Compound	Symmetry	Functional	Result
L21 Au2CuAl	-	r2SCAN	NN Au–Al separation 2.70 Å; NN Au–Cu separation 2.70 Å
C17H40N8O10	#5	r²SCAN+rVV10	NN H–O separation 0.98 Å; NN H–N separation 1.02 Å; NN C–H separation 1.09 Å; NN C–O separation 1.25 Å; NN C–N separation 1.33 Å